formula	system	method	ū (cell-averaged internal parameter)
wurtzite AlN with Y on 33.3% of the cation sites	(0001) film at 0% biaxial strain, one quasi-random Al32Y16N48 cell	r2SCAN+rVV10	0.3931